Ga3GeCN3 (space group Pm) by RPA@r²SCAN => ΔHf -0.38 eV atom⁻¹
YScCuAg (space group F-43m) by vdW-DF3-opt1 => ΔHf -0.28 eV atom⁻¹